First-principles data

Within HSE06, CuAuTe [Cmcm, no. 63] is found to have a calculated E_gap of 0.00 eV.
Within PBE, Hf4ZrC5 [I4/mmm, no. 139] ((001)-plane biaxial strain: -1.5%) is found to have a volume per atom of 12.3 Å³ per atom.
Within AM05, TiMoN2 [P6_3/mmc, no. 194] is found to have a volume per atom of 9.6 Å³ per atom.
Within MACE-MPA-0 (machine-learned potential), TaCu [C2/m, no. 12] ((010)-plane biaxial strain: -1%) is found to have an elastic strain energy of 1.930 meV atom⁻¹ and an average in-plane stress (σ_xx + σ_yy)/2 (tensile > 0) of -2.060 GPa.